wolframite-type zinc tungstate, gap: HSE06, wavelength: 589, thickness: 500 / an independent-particle absorption spectrum (r2SCAN, shifted to HSE06's gap) / theoretical optical absorption edge minus bandgap: 0.14 eV / index of refraction n for 589 nm light: 2.27 / refractive-index anisotropy at 589 nm: 0.152; vs lab value: refractive index = 2.2
monoclinic Zn2HgSe3 (Cc, monoclinic) / an independent-particle absorption spectrum (r2SCAN, shifted to HSE06's gap) / theoretical optical absorption edge minus bandgap: 0.04 eV
PdPS (Pbcn), gap: HSE06, wavelength: 1550, thickness: 500 / an independent-particle absorption spectrum (r2SCAN, shifted to HSE06's gap) / theoretical optical absorption edge minus bandgap: 0.20 eV / index of refraction n for 1550 nm light: 3.36 / refractive-index anisotropy at 1550 nm: 0.673
tetragonal VTl2F5 (P4/mmm, tetragonal), gap: own, wavelength: 193, thickness: 500 / r²SCAN / theoretical optical absorption edge minus bandgap: 2.35 eV / theoretical Kane energy at the minimum direct band gap: 0.00 eV / index of refraction n for 193 nm light: 2.29 / refractive-index anisotropy at 193 nm: 0.063
orthorhombic Ti2SrO5 (Cmcm, orthorhombic), gap: HSE06, wavelength: 589, thickness: 500 / an independent-particle absorption spectrum (r2SCAN, shifted to HSE06's gap) / theoretical optical absorption edge minus bandgap: 0.08 eV / index of refraction n for 589 nm light: 2.25 / refractive-index anisotropy at 589 nm: 0.063
rhombohedral Al10ZnO16 (R3m, rhombohedral) / an independent-particle absorption spectrum (r2SCAN, shifted to HSE06's gap) / theoretical optical absorption edge minus bandgap: 0.19 eV / refractive-index anisotropy at 589 nm: 0.010 / index of refraction n for 589 nm light: 1.71
La2ReO5 (I4/m), gap: HSE06, wavelength: 589, thickness: 500 / an independent-particle absorption spectrum (r2SCAN, shifted to HSE06's gap) / theoretical optical absorption edge minus bandgap: 0.06 eV / index of refraction n for 589 nm light: 2.40 / refractive-index anisotropy at 589 nm: 0.190
orthorhombic GaScN2 (Pna2_1, orthorhombic) / an independent-particle absorption spectrum (r2SCAN, shifted to HSE06's gap) / theoretical optical absorption edge minus bandgap: 0.16 eV / refractive-index anisotropy at 589 nm: 0.017 / index of refraction n for 589 nm light: 2.41